DFT results

wurtzite AlN [P63mc], B on Al's site next to Y on Al's site, charge -1, spin 1/2, about Cs symmetry, nucleus: N with 1 B at 1.59 Å and 3 Al at 1.91 to 1.92 Å, 1.59 Å from the atom with the most spin, mean of 2 alike by r²SCAN on HSE06 geometries (remark: in a test radical the isotropic part was over 25% off the all-electron value) → a_iso(¹⁴N) 17.2 MHz, ¹⁴N dipolar HFCC A_dip (A∥ = A_iso + 2A_dip) 1.94 MHz